## SiO2(101) surface in the α-cristobalite phase with a silanol number of 4.9 OH/nm² (single silanols), etch step (*O)SiF3 + SF4(g) → *OSF3 + SiF4(g) (SF4 breaking the last Si-O back bond; once the site has reacted with 2 HF), 1.63 nm² cell
r2SCAN+rVV10 results
change in perpendicular dipole moment per cell from the starting surface to the end of the step (positive towards the vacuum, any evolved gas removed): -0.06 e Å

## bare MgO(100), etch step *OH + *OH → *O + H2O(g) (H2O forming from OH and a neighbouring OH; once the site has reacted with 2 HCl), 1.41 nm² cell
r2SCAN+rVV10 results
remark: the saddle covers only a later part of the step
outward dipole moment of the cell at the TS relative to the unreacted surface: 0.01 e Å